Calculated properties

Calculations on a (001)-oriented ZnHPO4·H2O surface (space group P-1, no. 2) with r2SCAN+rVV10 yield an ionization potential (IP) of 8.10 eV.